Calculated properties

r2SCAN on HSE06 geometries predicts that the Ge-Ca pair (Ge_Al–Ca_Al) in α-aluminum(III) oxide (charge -1, spin 1/2, about C3 symmetry, nucleus: Al with 6 O at 1.84 to 1.99 Å, 3.51 Å from the atom with the most spin, mean of 3 alike) (remark: this charge is never the stable one; the isotropic part lacks core polarization) has an isotropic ²⁷Al HFCC of 7.64 MHz and a ²⁷Al dipolar hyperfine coupling b (A_∥ = a_iso + 2b) of 0.64 MHz.
DD-PBE0 on HSE06 geometries predicts that the Zr-Ti pair (Zr_Al–Ti_Al) in AlN (aluminium nitride) (charge -1, spin 1/2, about Cs symmetry, nucleus: Al with 4 N at 1.87 to 1.88 Å, 2.83 Å from the atom with the most spin, mean of 2 alike) (remark: the ground state is unsure; the isotropic part lacks core polarization) has an isotropic ²⁷Al HFCC of 9.47 MHz and a ²⁷Al dipolar hyperfine coupling b (A_∥ = a_iso + 2b) of 1.31 MHz.
HSE06 gives the Fe-Al pair (Fe_Ga–Al_Ga) in GaN (gallium mononitride) (charge 0, spin 5/2, about C1 symmetry, nucleus: Al with 4 N at 1.89 to 1.91 Å, part of the defect, 3.18 Å from the atom with the most spin) (remark: the isotropic part lacks core polarization) an isotropic ²⁷Al HFCC of 2.42 MHz and a ²⁷Al dipolar hyperfine coupling b (A_∥ = a_iso + 2b) of 0.63 MHz.
HSE06 gives the N-Al pair (N_O–Al_Ti) in anatase titanium(IV) oxide (I41/amd, no. 141) (charge +1, spin 1/2, about Cs symmetry, nucleus: Al with 4 O at 1.77 to 1.89 Å and 1 N at 1.88 Å, part of the defect, 1.88 Å from the atom with the most spin) (remark: the isotropic part lacks core polarization) an isotropic ²⁷Al HFCC of -23.1 MHz and a ²⁷Al dipolar hyperfine coupling b (A_∥ = a_iso + 2b) of 0.78 MHz.